| Crystal | Symmetry | System | Method | Remark | Result |
|---|---|---|---|---|---|
| alpha-aluminum oxide | R-3c, no. 167 | complex of substitutional silicon on the aluminum site and substitutional silicon on the aluminum site (Si_Al–Si_Al), charge -1, spin 1/2, about C3 symmetry, nucleus: O with 4 Al at 1.85 to 1.98 Å, 4.11 Å from the atom with the most spin, mean of 3 alike | DD-PBE0 on HSE06 geometries | this charge is never the stable one | Fermi contact hyperfine coupling a_iso of ¹⁷O -3.18 MHz; A_dip(¹⁷O) (A∥ = A_iso + 2A_dip) -0.41 MHz; electric quadrupole interaction constant eQV_zz/h of O-17 2.25 MHz; net unpaired spin inside the atomic Voronoi polyhedron 0.002 electrons |
| monoclinic zirconium dioxide | P21/c, no. 14 | substitutional scandium on the zirconium site (Sc_Zr), charge +1, spin 1, about C1 symmetry, nucleus: O with 3 Zr at 2.05 to 2.22 Å, 4.08 Å from the atom with the most spin | HSE06 | a lower, rearranged state exists | Fermi contact hyperfine coupling a_iso of ¹⁷O -9.28 MHz; A_dip(¹⁷O) (A∥ = A_iso + 2A_dip) -8.19 MHz; electric quadrupole interaction constant eQV_zz/h of O-17 -1.99 MHz; quadrupolar asymmetry parameter η_Q 0.69; net unpaired spin inside the atomic Voronoi polyhedron 0.095 electrons; s-orbital spin population in the atom's PAW sphere 0.003 electrons |
| cubic indium(III) oxide | - | complex of substitutional gallium on the indium site and a native oxygen interstitial (Ga_In–O_i), charge +1, spin 1/2, on the In site with 6 O at a mean 2.19 Å, about C1 symmetry, nucleus: O with 3 In at 2.11 to 2.26 Å and 1 Ga at 2.21 Å, 2.61 Å from the atom with the most spin | PBEsol on HSE06 geometries | - | Fermi contact hyperfine coupling a_iso of ¹⁷O -2.01 MHz; A_dip(¹⁷O) (A∥ = A_iso + 2A_dip) -6.35 MHz; electric quadrupole interaction constant eQV_zz/h of O-17 -1.86 MHz; net unpaired spin inside the atomic Voronoi polyhedron 0.038 electrons |
| cubic yttria | Ia-3, no. 206 | complex of substitutional germanium on the yttrium site and a hydrogen interstitial defect (Ge_Y–H_i), charge +1, spin 1/2, on the Y site with 6 O at a mean 2.28 Å, about C1 symmetry, nucleus: O with 1 H at 0.98 Å and 3 Y at 2.25 to 2.38 Å, 3.07 Å from the atom with the most spin | r²SCAN on HSE06 geometries | this charge is never the stable one; in a test radical the isotropic part was over 25% off the all-electron value | Fermi contact hyperfine coupling a_iso of ¹⁷O -36.9 MHz; A_dip(¹⁷O) (A∥ = A_iso + 2A_dip) -11.0 MHz |
| tetragonal STO | I4/mcm, no. 140 | substitutional silver on the titanium site (Ag_Ti), charge 0, spin 1/2, about C1 symmetry, nucleus: O with 1 Ti at 1.87 Å, 1 Ag at 2.10 Å and 3 Sr at 2.57 to 2.78 Å, 2.1 Å from the atom with the most spin | HSE06 | this charge is never the stable one; some of the distortion may be the host's own | Fermi contact hyperfine coupling a_iso of ¹⁷O -86.1 MHz; A_dip(¹⁷O) (A∥ = A_iso + 2A_dip) -34.7 MHz; electric quadrupole interaction constant eQV_zz/h of O-17 -5.15 MHz; quadrupolar asymmetry parameter η_Q 0.05; net unpaired spin inside the atomic Voronoi polyhedron 0.211 electrons; s-orbital spin population in the atom's PAW sphere 0.012 electrons |
| rutile titanium dioxide | P42/mnm, no. 136 | substitutional platinum on the titanium site (Pt_Ti), charge +2, spin 1, about C1 symmetry, nucleus: O with 3 Ti at 1.91 to 2.00 Å, 2.77 Å from the atom with the most spin, mean of 2 alike | HSE06 | - | Fermi contact hyperfine coupling a_iso of ¹⁷O -1.15 MHz; A_dip(¹⁷O) (A∥ = A_iso + 2A_dip) -1.45 MHz; net unpaired spin inside the atomic Voronoi polyhedron 0.015 electrons; N_p↑ − N_p↓ in the atom's PAW sphere 0.014 electrons |
| ferroelectric orthorhombic hafnia | - | substitutional lutetium on the hafnium site (Lu_Hf), charge +1, spin 1, about C1 symmetry, nucleus: O with 2 Hf at 2.12 to 2.16 Å, 1 Lu at 2.35 Å and 1 O at 2.36 Å, with the most spin | PBEsol on HSE06 geometries | a lower, rearranged state exists; the electron may be partly the host's own | Fermi contact hyperfine coupling a_iso of ¹⁷O -12.8 MHz; A_dip(¹⁷O) (A∥ = A_iso + 2A_dip) -34.1 MHz; electric quadrupole interaction constant eQV_zz/h of O-17 -6.65 MHz; net unpaired spin inside the atomic Voronoi polyhedron 0.451 electrons |
| ordered Hf0.5Zr0.5O2 | Pc, no. 7 | complex of substitutional gallium on the hafnium site and substitutional tantalum on the hafnium site (Ga_Hf–Ta_Hf), polar orthorhombic phase, Hf and Zr in alternate (001) planes, charge +1, spin 1/2, about C1 symmetry, nucleus: O with 2 Zr at 2.04 to 2.15 Å and 1 Hf at 2.14 Å, 2.83 Å from the atom with the most spin | PBEsol on HSE06 geometries | a lower, rearranged state exists | Fermi contact hyperfine coupling a_iso of ¹⁷O -2.42 MHz; A_dip(¹⁷O) (A∥ = A_iso + 2A_dip) -2.93 MHz; electric quadrupole interaction constant eQV_zz/h of O-17 1.81 MHz; net unpaired spin inside the atomic Voronoi polyhedron 0.017 electrons |
| zircon-type hafnium silicate | - | substitutional manganese on the hafnium site (Mn_Hf), charge 0, spin 3/2, about C2v symmetry, nucleus: O with 1 Si at 1.65 Å, 1 Mn at 1.92 Å and 1 Hf at 2.37 Å, 1.92 Å from the atom with the most spin, mean of 2 alike | r²SCAN on HSE06 geometries | in a test radical the isotropic part was over 25% off the all-electron value | Fermi contact hyperfine coupling a_iso of ¹⁷O 0.19 MHz; A_dip(¹⁷O) (A∥ = A_iso + 2A_dip) 2.62 MHz |
| monoclinic gallium(III) oxide | - | complex of substitutional aluminum on the gallium site and substitutional iron on the gallium site (Al_Ga–Fe_Ga), charge +1, spin 2, on the Ga site with 6 O at a mean 2.00 Å and the Ga site with 6 O at a mean 2.00 Å, about C1 symmetry, nucleus: O with 1 Fe at 1.89 Å and 3 Ga at 1.91 to 2.18 Å, 1.89 Å from the atom with the most spin | HSE06 | the ground state is unsure | Fermi contact hyperfine coupling a_iso of ¹⁷O -3.85 MHz; A_dip(¹⁷O) (A∥ = A_iso + 2A_dip) 3.63 MHz; electric quadrupole interaction constant eQV_zz/h of O-17 -4.41 MHz; quadrupolar asymmetry parameter η_Q 0.80; net unpaired spin inside the atomic Voronoi polyhedron -0.049 electrons; s-orbital spin population in the atom's PAW sphere 0.001 electrons |
| IGZO (InGaZnO4) | P2/m, no. 10 | substitutional gold on the gallium site (Au_Ga), Ga and Zn ordered in rows, charge -1, spin 1/2, about Cs symmetry, nucleus: O with 1 Ga at 1.82 Å, 2 Zn at 1.92 to 2.12 Å and 1 Au at 2.26 Å, 2.26 Å from the atom with the most spin, mean of 2 alike | PBEsol on HSE06 geometries | - | Fermi contact hyperfine coupling a_iso of ¹⁷O -48.3 MHz; A_dip(¹⁷O) (A∥ = A_iso + 2A_dip) -16.4 MHz; electric quadrupole interaction constant eQV_zz/h of O-17 3.10 MHz; net unpaired spin inside the atomic Voronoi polyhedron 0.104 electrons |
| magnesium oxide (MgO) | - | substitutional zinc on the magnesium site (Zn_Mg), charge +1, spin 1/2, about D2h symmetry, nucleus: O with 1 Zn at 2.02 Å and 5 Mg at 2.13 to 2.23 Å, with the most spin, mean of 2 alike | PBEsol on HSE06 geometries | not a gapped ground state in this method | Fermi contact hyperfine coupling a_iso of ¹⁷O -15.5 MHz; A_dip(¹⁷O) (A∥ = A_iso + 2A_dip) -25.6 MHz; electric quadrupole interaction constant eQV_zz/h of O-17 -4.89 MHz; net unpaired spin inside the atomic Voronoi polyhedron 0.166 electrons |
| zircon-type ZrSiO4 | - | substitutional lanthanum on the zirconium site (La_Zr), charge +1, spin 1, about C1 symmetry, nucleus: O with 1 Si at 1.68 Å, 1 Zr at 2.23 Å and 1 La at 2.60 Å, 5.15 Å from the atom with the most spin | HSE06 | the defect's images may have set the spin's place | Fermi contact hyperfine coupling a_iso of ¹⁷O -29.2 MHz; A_dip(¹⁷O) (A∥ = A_iso + 2A_dip) -41.9 MHz; electric quadrupole interaction constant eQV_zz/h of O-17 -8.76 MHz; quadrupolar asymmetry parameter η_Q 0.82; net unpaired spin inside the atomic Voronoi polyhedron 0.527 electrons; s-orbital spin population in the atom's PAW sphere 0.011 electrons |
| rutile SnO2 | P42/mnm | Ag on Sn's site, charge -1, spin 1, about D2h symmetry, nucleus: O with 3 Sn at 2.04 to 2.08 Å, 4.69 Å from the atom with the most spin, mean of 2 alike | DD-PBE0 on HSE06 geometries | - | Fermi contact hyperfine coupling a_iso of ¹⁷O -5.49 MHz; A_dip(¹⁷O) (A∥ = A_iso + 2A_dip) -1.39 MHz; electric quadrupole interaction constant eQV_zz/h of O-17 6.48 MHz; net unpaired spin inside the atomic Voronoi polyhedron 0.015 electrons |
| rutile germania | - | substitutional yttrium on the germanium site (Y_Ge), charge 0, spin 1/2, about Cs symmetry, nucleus: O with 3 Ge at 1.87 to 1.92 Å, 2.52 Å from the atom with the most spin, mean of 2 alike | HSE06 | - | Fermi contact hyperfine coupling a_iso of ¹⁷O -3.90 MHz; A_dip(¹⁷O) (A∥ = A_iso + 2A_dip) -6.95 MHz; electric quadrupole interaction constant eQV_zz/h of O-17 7.43 MHz; quadrupolar asymmetry parameter η_Q 0.03; net unpaired spin inside the atomic Voronoi polyhedron 0.035 electrons; s-orbital spin population in the atom's PAW sphere 0.001 electrons |
| zinc oxide (ZnO) | - | complex of substitutional sulfur on the oxygen site and a zinc vacancy (S_O–V_Zn), charge -1, spin 1/2, about Cs symmetry, nucleus: O with 3 Zn at 1.90 Å, 2.99 Å from the atom with the most spin | PBEsol on HSE06 geometries | this charge is never the stable one | Fermi contact hyperfine coupling a_iso of ¹⁷O -13.2 MHz; A_dip(¹⁷O) (A∥ = A_iso + 2A_dip) -16.1 MHz; electric quadrupole interaction constant eQV_zz/h of O-17 2.78 MHz; net unpaired spin inside the atomic Voronoi polyhedron 0.105 electrons |